Calculated properties

At the r²SCAN level, Co₃Pd [P6₃/mmc, hexagonal] shows an average volume per atom of 11.9 Å³/atom.

At the vdW-DF-cx level, a (101̄0)-oriented Al₂Au₄CuMg surface [R3̄m, rhombohedral] (6.4 Å film) (remark: doubtful: the cells may differ in a second way, such as a distortion that only some of them made, so their differences needn't come from the stated change) shows an electronic DOS in a window of about ±0.2 eV centered on the Fermi energy of 0.304 states/eV per atom.

According to GGA-PBEsol, a substitutional Ga impurity at the Ni site in MgNNiRh₂ [P4/mmm, tetragonal] (1 in 6) has a substitutional energy of 0.27 eV.

According to r²SCAN, the (001) surface of ZrPdIn2 [Cmcm] (3.5 Å film) has a theoretical band gap Eg of 0.00 eV.